Calculated properties

crystal; symmetry; case; method; remark; result
Hf4ZnGaN2; P-6m2; neutral Zn-site vacancy, 32-atom cell, from the pure elements; r²SCAN+SOC; doubtful: it includes the strain energy of another functional's geometry; formation energy E_f 2.48 eV
Sc5IrPt4(101); P4/mmm; 12.8 Å film; PET-OMat-S (machine-learned potential); -; surface energy σ 1.59 J m-2
NaTaN2(110); I-42d; 11.3 Å film; DFT-PBEsol; -; calculated minimum direct band gap 1.174 eV
Mg2Sc6O; Fm-3m; -; AM05+U; -; N(E) within ~0.4 eV of EF 1.151 states/eV per atom
HfNb2Ge; -; thin film exposing the (001) face, about 8 Å thick (on the ordered crystal's own axes), with V for the outermost Nb; BEEF-vdW; -; N(E) within ~0.2 eV of EF 1.036 states/eV per atom
CaSn2O3; Pnma; N incorporated on the O sublattice (site 2 of 2), 4.17% N; HSE06+D3(BJ); -; "calculated largest spacing between adjacent energy levels near the Fermi level 0.943 eV; calculated electronic gap between occupied and empty levels 0.818 eV; net μ_spin per cell 1 μ_B; largest single-site spin moment (m_max) 0.523 μ_B"
CaY2O2(100); I4/mmm; 7.8 Å film; DFT (LDA); -; WF 2.77 eV
VMoF6; R-3; -; DFT-PBEsol; -; average volume per atom 13.3 Å3/atom